Simulation summary

DFT (LDA) run on Hg3Zn4Se7 (R3) (remark: doubtful: it includes the strain energy of another functional's geometry) finished: formation enthalpy = -0.45 eV per atom
DFT-HSE06 run on FeCo2Pb (Fm-3m) finished: atomic volume = 14.4 A^3/atom